formula & space group & system & functional & result \\
\hline
Zr-Ir-Sn compound ZrIrSn & #190 & In replacing Sn (In$_{\mathrm{Sn}}$), 1 of 12 replaced & DFT (r2SCAN) & a 7.359 Å; unit-cell parameter c 7.367 Å; average bond length at the dopant site (4 nearest neighbors) 2.748 Å; atomic volume change ΔΩ/Ω$_0$ -0.058 % \\
(010)-oriented Ag$_2$HgSe$_3$SiTe surface & #8 & 12.5 Å slab & DFT (PBEsol) & surface energy σ 0.3 J/m² \\